Calculated properties

BiTi (space group P6_3/mmc, hexagonal) / PBEsol / lowest zone-centre optic mode frequency (negative when imaginary) 102.5 cm⁻¹
Ge2SiTi3 (space group P6_3/mmc, hexagonal) / PET-MAD-S 1.6 (machine-learned potential) / lowest zone-centre optic mode frequency (negative when imaginary) 76.72 cm⁻¹
ZrS2 (zirconium(IV) sulfide), sheet / r2SCAN / lowest zone-centre optic mode frequency (negative when imaginary) 156.5 cm⁻¹
Al5AsP4 (space group Imm2, orthorhombic), uniaxially strained by -2% along [100] / PBEsol / lowest zone-centre optic mode frequency (negative when imaginary) 83.99 cm⁻¹